compound, space group, case, method, remark, heat of formation [eV atom⁻¹]
As2Ba2CaCd2MgP2, "Cm, No. 8", -, DFT (PBEsol), -, -0.86
TiNbGaC, P-6m2, -, N12, doubtful: it includes the strain energy of another functional's geometry, -0.77
BiScTe3, "R3m, No. 160", "2D form, 1L nanosheet", PET-OMat-S+D3(BJ) (machine-learned potential), -, -0.24
LiNaTe2Zn, "P3m1, No. 156", -, DFT (LDA), doubtful: it includes the strain energy of another functional's geometry, -0.73
O15Sb4Sr5, "P-3m1, No. 164", -, hybrid DFT (HSE06), -, -2.15
AlGaHf, "P4/nmm, No. 129", -, r²SCAN+SOC, doubtful: it includes the strain energy of another functional's geometry, -0.45
AgAlSiTe4, "I-4, No. 82", -, MACE-MPA-0 (machine-learned potential), -, -0.25
ordered Rb0.5K2.5As, "P3m1, No. 156", -, DFT (PBEsol), -, -0.31
Hf2LuN8Sc5, "Immm, No. 71", -, DFT (r2SCAN), -, -2.21
AgFrS, "Cmcm, No. 63", -, r²SCAN+SOC, doubtful: it includes the strain energy of another functional's geometry, -0.79
BaGa2Pt, "R-3m, No. 166", -, r²SCAN+SOC, -, -0.74
Cr6Ge6Zr, "P6/mmm, No. 191", -, DFT (PBEsol), -, -0.26
Ni2SeY2, "R-3m, No. 166", -, DFT (r2SCAN), -, -1.08
NiPt3Si8, Pm-3m, -, DFT (r2SCAN), -, -0.39
LiRaFeF6, P312, -, r²SCAN+rVV10, doubtful: it includes the strain energy of another functional's geometry, -3.28
NbTe2, "P63/mmc, No. 194", "2D form, 1L nanosheet", HSE06+D3(BJ), doubtful: it includes the strain energy of another functional's geometry, -0.26
ordered Ta0.75Nb0.25Ru, "P4/mmm, No. 123", -, r²SCAN+rVV10, -, -0.34
ordered Pd3Te0.5Se3.5, "Cm, No. 8", -, r²SCAN+D3(BJ), -, -0.28
ordered Hf0.75Ti0.25Bi, "Pmmn, No. 59", -, HSE06+D3(BJ), doubtful: it includes the strain energy of another functional's geometry, -0.24
ordered PtGe0.5Si0.5, "Pmc21, No. 26", -, OFR2, doubtful: it includes the strain energy of another functional's geometry, -0.56
Pt3Sc2Sn, "P-3m1, No. 164", -, vdW-DF3-opt2, doubtful: it includes the strain energy of another functional's geometry, -1.03
Ga2Se4Te, "I4/m, No. 87", -, PBEsol+D3(BJ), -, -0.41
SnGe5, P21/m, -, DFT (LDA), doubtful: it includes the strain energy of another functional's geometry, 0.03
Hf2NiZr, "Pnma, No. 62", -, BEEF-vdW, doubtful: it includes the strain energy of another functional's geometry, -0.22